Ru(0001) surface covered by disordered RuO2 with 3.8 OH/nm² (Ru native-oxide model), reaction C3H9Si* + H2O → C3H10OSi + H* at a full inhibitor layer of (dimethylamino)trimethylsilane (bound by SiMe3(NMe2) + H* → SiC3H9* + C2H7N; 2.5 per nm²), surface cell area 1.57 nm², p = 10 Pa | transition-state theory on rev-vdW-DF2//r²SCAN+rVV10 (remark: r2SCAN+rVV10 missed its lab check on layers' densities and losses; a higher saddle may lie on the way; a lower path may exist; its electronic state is in doubt; one patch of a glass that a learned potential made; with estimated vibrations) | log10 of the rate constant from the adsorbed state in s⁻¹ at 250 °C -4.9
pristine Co(0001), reaction Ru(EtCp)2 → C14H17Ru* + H* (by C-H scission; Ru(EtCp)2 = bis(ethylcyclopentadienyl)ruthenium) at a full inhibitor layer of butylphosphonic acid (bound by BuPO3H2 → PC4H10O3* + ½ H2; 5.4 per nm²), surface cell area 1.47 nm², p = 10 Pa | transition-state theory on rev-vdW-DF2//r²SCAN+rVV10 (remark: not checked against measurements; a structure isn't fully relaxed; a surface atom is drawn up, over an unknown barrier; from a constrained structure, not a true saddle; the final products' energy is unknown; the inhibitors move aside, over an unknown barrier; with estimated vibrations) | log10 of the site-normalized net reaction rate in s⁻¹ at 150 °C, with competing channels neglected -65.6 | log10 of the site-normalized net reaction rate in s⁻¹ at 250 °C, with competing channels neglected -53.3 | log10 of the site-normalized net reaction rate in s⁻¹ at 350 °C, with competing channels neglected -44.9
Mo native oxide, modeled as a-MoO3 with 4.1 OH/nm², reaction MoCl5 → MoCl4* + Cl* at a full inhibitor layer of acetic acid (bound by AcOH + OH* → C2H3O2* + H2O; 4.1 per nm²), surface cell area 1.46 nm², p = 10 Pa | transition-state theory on HSE06-D3(BJ)//r²SCAN+rVV10 (remark: not checked against measurements; a product has no bond to the surface, and might desorb; a structure isn't fully relaxed; from a constrained structure, not a true saddle; its electronic state is in doubt; may be too low, as electrons probably enter the slab's coarsely sampled conduction band; one patch of a glass that a learned potential made; the product can fall back, so it assumes a further step that takes 1 s; the reference layer relaxed to a lower form; the top may be a constrained point on the way into the layer; with estimated vibrations) | log10 of the site-normalized net reaction rate in s⁻¹ at 250 °C, with competing channels neglected -1.4 | log10 of the site-normalized net reaction rate in s⁻¹ at 400 °C, with competing channels neglected -4.1 | log10 of the site-normalized net reaction rate in s⁻¹ at 550 °C, with competing channels neglected -5.8
β-Si3N4(0001) with surface group densities of 6.0 nm⁻² (OH) and 6.0 nm⁻² (NH), reaction O-H* + MoCl5 → O-MoCl4* + HCl at a full inhibitor layer of bis(dimethylamino)dimethylsilane (bound by SiMe2(NMe2)2 + H* → SiC4H12N* + C2H7N; 2.0 per nm²), 1.50 nm² surface unit cell | r²SCAN+rVV10 (remark: the slab has a lower form) | H–Cl distance of the forming or breaking bond in the activated complex 1.36 Å | Mo–O distance of the forming or breaking bond in the activated complex 1.98 Å | O–H distance of the forming or breaking bond in the activated complex 1.59 Å | Mo–Cl distance of the forming or breaking bond in the activated complex 2.61 Å
Ru(chd)(CO)2*-decorated amorphous HfO2 (6.7 OH per nm²), made by Ru(chd)(CO)3 → Ru(chd)(CO)2* + CO, reaction Ru(chd)(CO)2* + H2 → Ru(chd)(CO)2(H2) (which leaves the surface), surface cell area 1.19 nm², p = 10 Pa | transition-state theory on ωB97M-V//r²SCAN+rVV10 (remark: not checked against measurements; one patch of a glass that a learned potential made) | log10 of the site-normalized net reaction rate in s⁻¹ at 150 °C, with competing channels neglected -2.0 | log10 of the site-normalized net reaction rate in s⁻¹ at 250 °C, with competing channels neglected -0.7 | log10 of the site-normalized net reaction rate in s⁻¹ at 350 °C, with competing channels neglected 0.1 | log10 of the site-normalized net reaction rate in s⁻¹ at 450 °C, with competing channels neglected 0.7
bare NiSi(010), in the setting Pnma, whose b is the shortest axis, MoO2Cl2 adsorbed on a full inhibitor layer of butanethiol (bound by BuSH → C4H9S* + H*; 4.4 per nm²), less one molecule per cell,, 1.13 nm² cell | r²SCAN+rVV10 (remark: it binds more strongly between the inhibitors; the reference layer relaxed to a lower form; the slab has a lower form) | closest O···H contact, O of the molecule to H of an inhibitor 2.47 Å | h(Mo) of the precursor above the uppermost heavy atom of the unperturbed layer 1.5 Å | net Bader charge on the adsorbed molecule -0.32 e
bare TaN(100), cubic phase, distorted, MoO2Cl2 adsorbed on a full inhibitor layer of aniline (bound by aniline → C6H6N* + ½ H2; 3.9 per nm²), 1.54 nm² surface unit cell | r²SCAN+rVV10 (remark: the adsorbed precursor is ionized, so this holds only at about one per cell; the ideal slab's distortion is peculiar to this cell) | closest Mo···H contact, Mo of the molecule to H of an inhibitor 2.99 Å | h(Mo) of the precursor above the uppermost heavy atom of the unperturbed layer 0.9 Å | net Bader charge on the adsorbed molecule -0.85 e
clean TiN(100), reaction MoO2(acac)2 → C10H13MoO6* + H* (by C-H scission, on the surface's metal atoms; MoO2(acac)2 = bis(acetylacetonato)dioxomolybdenum) at a full inhibitor layer of butanethiol (bound by BuSH → C4H9S* + ½ H2; 5.6 per nm²), 1.78 nm² surface unit cell | optB88-vdW//r²SCAN+rVV10 (remark: not checked against measurements; from a constrained structure, not a true saddle; its electronic state is in doubt; the reference layer relaxed to a lower form) | E_TS − E_IS, with the adsorbed state as initial state (IS) 4.29 eV
pristine Pt(111), reaction C5H7O2* + H2O → Hacac + OH* at a full inhibitor layer of acetylacetone (enol) (bound by Hacac → C5H7O2* + ½ H2; 2.4 per nm²), surface cell area 1.67 nm², p = 10 Pa | transition-state theory on r²SCAN+rVV10 (remark: this method missed its lab check on layers' densities and losses; a higher saddle may lie on the way; other bonds change too; the loss may only thin the layer) | log10 of the site-normalized net reaction rate in s⁻¹ at 150 °C, with competing channels neglected -11.0 | log10 of the site-normalized net reaction rate in s⁻¹ at 250 °C, with competing channels neglected -8.7 | log10 of the site-normalized net reaction rate in s⁻¹ at 350 °C, with competing channels neglected -7.0 | log10 of the site-normalized net reaction rate in s⁻¹ at 450 °C, with competing channels neglected -5.9
amorphous SiO2 with 4.1 OH per nm², reaction [C4H12NSi]* + Mo(MeCp)(CO)2(NO) → [C4H12NSi]Mo(MeCp)(CO)(NO)* + CO (Mo(MeCp)(CO)2(NO) = dicarbonyl(methylcyclopentadienyl)(nitrosyl)molybdenum) at a full inhibitor layer of bis(dimethylamino)dimethylsilane (bound by SiMe2(NMe2)2 + H* → SiC4H12N* + C2H7N; 2.1 per nm²), 1.45 nm² cell, gas at 10 Pa | transition-state theory on r²SCAN+rVV10 (remark: not checked against measurements; an unconfirmed saddle; one patch of a glass that a learned potential made; the slab has a lower form; with estimated vibrations) | log10 of the prefactor of the reaction from the adsorbed state in s⁻¹ at 250 °C 12.8 | log10 of the rate constant from the adsorbed state in s⁻¹ at 250 °C -5.0
pristine Cu(110), reaction RuO4 → RuO3* + O*, 1.08 nm² surface unit cell | rev-vdW-DF2//r²SCAN+rVV10 (remark: r2SCAN+rVV10 missed its lab check on barriers) | E_TS − E_IS, with the adsorbed state as initial state (IS) 0.37 eV | transition-state level, with the zero of energy at the separated reactants -2.98 eV
Si0.5Ge0.5(100) terminated with OH on the Si atom and H on the Ge atom of every dimer, on alternate sides of the row, inhibitor layer of (dimethylamino)trimethylsilane (bound by SiMe3(NMe2) + H* → SiC3H9* + C2H7N), 1.22 nm² surface unit cell | rev-vdW-DF2//r²SCAN+rVV10 (remark: r2SCAN+rVV10 missed its lab check on layers' densities and losses) | saturated surface coverage, with filling stopped when sites run out or the energy gain per further molecule is more than 0.5 eV below that of the first 3.3 molecules per nm²
wurtzite CoO(0001) with 5.7 bridging OH per nm² (a model of cobalt's native oxide), tetrakis(dimethylamido)hafnium adsorbed on a full inhibitor layer of butylphosphonic acid (bound by BuPO3H2 → PC4H10O3* + H*; 2.8 per nm²), less one molecule per cell,, 1.40 nm² cell | HSE06-D3(BJ)//r²SCAN+rVV10 (remark: not checked against measurements; includes a rearrangement of the surface) | adsorption energy for molecular (undissociated) adsorption, negative if favorable -1.12 eV
pristine Ru(0001), reaction HfCp2Me2 → C12H15Hf* + H* (by C-H scission; HfCp2Me2 = bis(cyclopentadienyl)dimethylhafnium) at a full inhibitor layer of acetylacetone (enol) (bound by Hacac → C5H7O2* + ½ H2; 2.5 per nm²), surface cell area 1.57 nm², p = 10 Pa | transition-state theory on optB88-vdW//r²SCAN+rVV10 (remark: not checked against measurements; assumes that the H is carried off; the inhibitors move aside, over an unknown barrier; with estimated vibrations) | log10 of the site-normalized net reaction rate in s⁻¹ at 150 °C, with competing channels neglected -9.1 | log10 of the site-normalized net reaction rate in s⁻¹ at 250 °C, with competing channels neglected -8.1 | log10 of the site-normalized net reaction rate in s⁻¹ at 350 °C, with competing channels neglected -7.3
amorphous TiO2 with 4.1 OH per nm², functionalized through O-H* + Mo(cht)(CO)3 → O-Mo(CO)3(cht·H)*, cht = cycloheptatriene, reaction Mo(CO)3(cht·H)* + H2 → MoH(CO)3(cht·H)* + H* (with that H on an atom that held the fragment), 1.46 nm² surface unit cell | HSE06-D3(BJ)//r²SCAN+rVV10 (remark: not checked against measurements; a higher saddle may lie on the way; one patch of a glass that a learned potential made) | E_TS − E_IS, with the adsorbed state as initial state (IS) 1.08 eV | transition-state level, with the zero of energy at the separated reactants 0.95 eV
pristine W(110), dicarbonyl(methylcyclopentadienyl)(nitrosyl)molybdenum adsorbed on a full inhibitor layer of butanethiol (bound by BuSH → C4H9S* + ½ H2; 6.1 per nm²), 1.48 nm² surface unit cell | optB88-vdW//r²SCAN+rVV10 (remark: not checked against measurements) | adsorption energy for molecular (undissociated) adsorption, negative if favorable -0.58 eV